DFT results

Formula	System	Functional	Remark	Result
amorphous Ga-Zn oxide (Ga:Zn = 5:1)	Zn atom (bonded to 4 O; 3.26 Å from the defect) at an O vacancy with one H 2.1 Å away (charge -1; as H on metal; the missing O was bonded to 3 Ga; the metals nearest to the vacant site are Ga at 1.5 Å, Ga at 1.6 Å, Ga at 2.1 Å, Ga at 3.2 Å and Zn at 3.3 Å)	r2SCAN meta-GGA	not checked against measurements; a learned potential made the glass; metals trap two of the electrons; without the cell's charged background, about 0.2 eV higher per unit of positive charge; with the core hole its sign may differ	initial-state Zn 1s core-level shift (CLS) from the mean Zn binding energy in the defect-free film -0.05 eV; Zn 1s binding energy shift in the initial-state approximation, relative to the same atom without the defect -0.20 eV
amorphous In-Ga-Zn oxide (In:Ga:Zn = 5:1:6)	Zn atom (with a share of the trapped electrons; neighbours O at 1.97, 2.01 and 2.16 Å; nearest metal In at 2.71 Å; 1.57 Å from the defect) at an O vacancy (charge 0; the missing O was bonded to 3 In and 1 Zn; nearest metals Zn at 1.6 Å, In at 2.1 Å, In at 2.3 Å, In at 2.8 Å and In at 2.9 Å)	r2SCAN meta-GGA	not checked against measurements; a learned potential made the glass; with the core hole its sign may differ	initial-state Zn 1s core-level shift (CLS) from the mean Zn binding energy in the defect-free film 1.05 eV; Zn 1s binding energy shift in the initial-state approximation, relative to the same atom without the defect 0.80 eV
amorphous In-Ga-Zn oxide (In:Ga:Zn = 1:1:2)	Zn atom (neighbours O at 1.98, 2.00, 2.02 and 2.02 Å; nearest metal Zn at 2.91 Å), defect-free, quenched sample 8	r2SCAN meta-GGA	not checked against measurements; a learned potential made the glass	initial-state Zn 1s core-level shift (CLS) from the mean Zn binding energy in the defect-free film 0.43 eV
amorphous In-Zn oxide (In:Zn = 1:1)	Zn atom (bonded to 4 O; 2.76 Å from the defect) at interstitial H (charge -1; as H on metal; nearest metals Zn at 1.7 Å, Zn at 1.8 Å, Zn at 2.8 Å, Zn at 3.1 Å and In at 3.5 Å)	r2SCAN meta-GGA	not checked against measurements; a learned potential made the glass; usually not the lowest form at this charge; without the cell's charged background, about 0.2 eV higher per unit of positive charge; with the core hole its sign may differ	initial-state Zn 1s core-level shift (CLS) from the mean Zn binding energy in the defect-free film 0.14 eV; Zn 1s binding energy shift in the initial-state approximation, relative to the same atom without the defect -0.09 eV
amorphous Ga-Zn oxide (Ga:Zn = 1:1)	Zn atom (bonded to 4 O; 2.22 Å from the defect) at interstitial H (charge -1; as a hydroxyl; nearest metals Zn at 2.2 Å, Zn at 2.4 Å, Ga at 2.5 Å, Ga at 3.0 Å and Ga at 3.0 Å)	r2SCAN meta-GGA	not checked against measurements; a learned potential made the glass; metals trap two of the electrons; includes a lasting rearrangement of the glass; without the cell's charged background, about 0.2 eV higher per unit of positive charge; with the core hole its sign may differ	initial-state Zn 1s core-level shift (CLS) from the mean Zn binding energy in the defect-free film 0.44 eV; Zn 1s binding energy shift in the initial-state approximation, relative to the same atom without the defect 0.42 eV
gallium zinc oxide (amorphous, 1 Ga per 2 Zn)	Zn atom (bonded to 4 O; 3.65 Å from the defect) at interstitial H (charge +1; as a hydroxyl; nearest metals Ga at 2.4 Å, Zn at 2.5 Å, Zn at 2.6 Å, Zn at 2.8 Å and Ga at 2.9 Å)	r2SCAN meta-GGA	not checked against measurements; a learned potential made the glass; includes a lasting rearrangement of the glass; without the cell's charged background, about 0.2 eV higher per unit of positive charge; with the core hole its sign may differ	initial-state Zn 1s core-level shift (CLS) from the mean Zn binding energy in the defect-free film 0.09 eV; Zn 1s binding energy shift in the initial-state approximation, relative to the same atom without the defect -0.08 eV
amorphous In-Ga-Zn-O (In:Ga:Zn = 4:1:1)	Zn atom (bonded to 4 O; 3.43 Å from the defect) at an O vacancy holding one H (charge +1; as H on metal; the missing O was bonded to 3 In; nearest metals In at 2.1 Å, In at 2.3 Å, In at 2.5 Å, In at 3.1 Å and In at 3.2 Å)	r2SCAN meta-GGA	not checked against measurements; a learned potential made the glass; without the cell's charged background, about 0.2 eV higher per unit of positive charge; with the core hole its sign may differ	initial-state Zn 1s core-level shift (CLS) from the mean Zn binding energy in the defect-free film 0.15 eV; Zn 1s binding energy shift in the initial-state approximation, relative to the same atom without the defect -0.14 eV
gallium zinc oxide (amorphous, 2 Ga per 1 Zn)	Zn atom (neighbours O at 1.89, 1.91, 1.92 and 2.05 Å; nearest metal Ga at 2.78 Å), melt-quench model no. 5, without defects	r2SCAN meta-GGA	not checked against measurements; a learned potential made the glass	initial-state Zn 1s core-level shift (CLS) from the mean Zn binding energy in the defect-free film -0.17 eV